{"compound": "Ga2Al2N3P", "space_group": "P3m1", "system": "in the unit cell of In2Al2N3P", "method": "LDA", "calculated E_gap [eV]": 0.00}
{"compound": "BePb3S2Te2", "space_group": "R3m", "method": "r²SCAN", "calculated E_gap [eV]": 0.65}